{"compound": "Si3GeC2", "space_group": "Cc", "system": "+1.2% biaxial strain in the (001) plane", "method": "r2SCAN meta-GGA", "V/N [Å3/atom]": 13.5}
{"compound": "monoclinic Ti3CN2", "space_group": "P2_1/m, No. 11", "method": "DFT (PBE)", "length of lattice vector a [Å]": 5.242, "unit-cell parameter b [Å]": 3.021, "lattice parameter c [Å]": 7.403, "mass per unit volume [g/cm3]": 5.202, "average nearest-neighbor distance ⟨dNN⟩ [Å]": 2.122, "angle between the a and c axes of the conventional cell [°]": 90.00}